DFT (r2SCAN) run on a-Ga-Zn-O (cation ratio Ga:Zn = 1:5), Zn atom (bonded to 4 O; 2.47 Å from the defect) at interstitial H (charge -1; as a hydroxyl; nearest metals Zn at 2.5 Å, Zn at 2.5 Å, Zn at 2.8 Å, Zn at 2.9 Å and Ga at 3.0 Å) (remark: not checked against measurements; a learned potential made the glass; metals trap two of the electrons, and in HSE06 such forms are almost never as stable as charge +1; includes a lasting rearrangement of the glass; without the cell's charged background, about 0.2 eV higher per unit of positive charge; with the core hole its sign may differ) finished: initial-state Zn 1s binding-energy shift (relative to its element's mean in the defect-free film) = 0.43 eV, initial-state Zn 1s binding-energy shift (relative to the same atom without the defect) = 0.46 eV
DFT (r2SCAN) run on a-In-Zn-O (cation ratio In:Zn = 1:1), Zn atom (bonded to 4 O; 3.33 Å from the defect) at an O vacancy holding two H (charge 0; as two H on metals; the missing O was bonded to 3 In; nearest metals In at 1.9 Å, In at 2.3 Å, In at 2.4 Å, Zn at 3.2 Å and Zn at 3.3 Å) (remark: not checked against measurements; a learned potential made the glass; includes a lasting rearrangement of the glass; with the core hole its sign may differ) finished: initial-state Zn 1s binding-energy shift (relative to its element's mean in the defect-free film) = 0.00 eV, initial-state Zn 1s binding-energy shift (relative to the same atom without the defect) = -0.06 eV
DFT (r2SCAN) run on a-In-Zn-O (cation ratio In:Zn = 1:5), Zn atom (bonded to 4 O; 3.65 Å from the defect) at interstitial H (charge +1; as a hydroxyl; nearest metals Zn at 2.3 Å, Zn at 2.4 Å, In at 2.5 Å, In at 2.7 Å and Zn at 2.9 Å) (remark: not checked against measurements; a learned potential made the glass; without the cell's charged background, about 0.2 eV higher per unit of positive charge; with the core hole its sign may differ) finished: initial-state Zn 1s binding-energy shift (relative to its element's mean in the defect-free film) = -0.03 eV, initial-state Zn 1s binding-energy shift (relative to the same atom without the defect) = 0.00 eV
DFT (r2SCAN) run on amorphous oxide with a metal composition of In:Ga:Zn = 5:1:6, Zn atom (bonded to 4 O; to 3 O without the defect; 2.46 Å from the defect) at interstitial H (charge -1; as a hydroxyl; nearest metals Zn at 2.3 Å, Zn at 2.4 Å, Zn at 2.5 Å, In at 2.9 Å and Zn at 2.9 Å) (remark: not checked against measurements; a learned potential made the glass; it may ionize in a larger cell; metals trap two of the electrons, and in HSE06 such forms are almost never as stable as charge +1; includes a lasting rearrangement of the glass; without the cell's charged background, about 0.2 eV higher per unit of positive charge; with the core hole its sign may differ) finished: initial-state Zn 1s binding-energy shift (relative to its element's mean in the defect-free film) = 0.07 eV, initial-state Zn 1s binding-energy shift (relative to the same atom without the defect) = -0.77 eV
DFT (r2SCAN) run on amorphous oxide with a metal composition of In:Ga:Zn = 1:3:6, Zn atom (bonded to 4 O; 3.19 Å from the defect) at an O vacancy (charge +2; the missing O was bonded to 1 Ga and 3 Zn; nearest metals Zn at 2.3 Å, Zn at 2.5 Å, Zn at 2.6 Å, Ga at 2.8 Å and Zn at 3.2 Å) (remark: not checked against measurements; a learned potential made the glass; includes a lasting rearrangement of the glass; without the cell's charged background, about 0.2 eV higher per unit of positive charge; with the core hole its sign may differ) finished: initial-state Zn 1s binding-energy shift (relative to its element's mean in the defect-free film) = -0.02 eV, initial-state Zn 1s binding-energy shift (relative to the same atom without the defect) = -0.02 eV
DFT (r2SCAN) run on a-In-Zn-O (cation ratio In:Zn = 1:2), Zn atom (bonded to 4 O; 2.75 Å from the defect) at interstitial H (charge -1; as a hydroxyl; nearest metals Zn at 2.4 Å, Zn at 2.4 Å, In at 2.6 Å, In at 2.7 Å and Zn at 2.7 Å) (remark: not checked against measurements; a learned potential made the glass; it may ionize in a larger cell; metals trap two of the electrons, and in HSE06 such forms are almost never as stable as charge +1; includes a lasting rearrangement of the glass; without the cell's charged background, about 0.2 eV higher per unit of positive charge; with the core hole its sign may differ) finished: initial-state Zn 1s binding-energy shift (relative to its element's mean in the defect-free film) = -0.04 eV, initial-state Zn 1s binding-energy shift (relative to the same atom without the defect) = 0.23 eV
DFT (r2SCAN) run on a-Ga-Zn-O (cation ratio Ga:Zn = 1:2), Zn atom (neighbours O at 1.86, 1.93, 2.15 and 2.16 Å; nearest metal Zn at 2.81 Å; 3.08 Å from the defect) at interstitial H (charge +1; as a hydroxyl; nearest metals Zn at 2.4 Å, Ga at 2.4 Å, Zn at 2.5 Å, Zn at 2.7 Å and Ga at 2.9 Å) (remark: not checked against measurements; a learned potential made the glass; without the cell's charged background, about 0.2 eV higher per unit of positive charge; with the core hole its sign may differ) finished: initial-state Zn 1s binding-energy shift (relative to its element's mean in the defect-free film) = 0.34 eV, initial-state Zn 1s binding-energy shift (relative to the same atom without the defect) = 0.44 eV
DFT (r2SCAN) run on amorphous oxide with a metal composition of In:Ga:Zn = 1:1:2, Zn atom (bonded to 4 O; 2.42 Å from the defect) at interstitial H (charge -1; as a hydroxyl; nearest metals Zn at 2.4 Å, In at 2.6 Å, In at 2.7 Å, Ga at 2.9 Å and Zn at 2.9 Å) (remark: not checked against measurements; a learned potential made the glass; it may ionize in a larger cell; metals trap two of the electrons, and in HSE06 such forms are almost never as stable as charge +1; includes a lasting rearrangement of the glass; without the cell's charged background, about 0.2 eV higher per unit of positive charge; with the core hole its sign may differ) finished: initial-state Zn 1s binding-energy shift (relative to its element's mean in the defect-free film) = -0.14 eV, initial-state Zn 1s binding-energy shift (relative to the same atom without the defect) = 0.41 eV